a (-211)-oriented V2Mo13 surface [P-1] was studied in r2SCAN, where its WF equals 4.54 eV.
The (301) surface of ZrPt8 [I4/mmm] was studied in r2SCAN, where its WF equals 5.24 eV.
Within r2SCAN, a (112)-oriented MgCoAl4 surface [Cmcm] is found to have a WF of 4.08 eV.
Within r2SCAN+rVV10, the (130) surface of Ti3GeN [Cmcm] is found to have a WF of 4.10 eV.
Within r2SCAN, a (103)-oriented BaMn2Ge2 surface [I4/mmm] is found to have a WF of 3.38 eV.
a (01-15)-oriented Ta4Os surface [R-3m] was studied in r2SCAN, where its WF equals 4.75 eV.
Within r2SCAN, a (001)-oriented Ti3W surface [P21/m] is found to have a WF of 3.24 eV.
Within PBEsol, a (130)-oriented V3GeC surface [Cmcm] is found to have a WF of 4.56 eV.
The (11-20) surface of Hf5BSb3 [P63/mcm] was studied in r2SCAN, where its WF equals 4.24 eV.
a (105)-oriented PbLu2O2 surface [I4/mmm] was studied in r2SCAN, where its WF equals 3.65 eV.
Within r2SCAN+rVV10, the (10-11) surface of HfBe2 [P6/mmm] is found to have a WF of 3.98 eV.
The (0001) surface of GdPt5Sb [R-3] was studied in r2SCAN, where its WF equals 3.50 eV.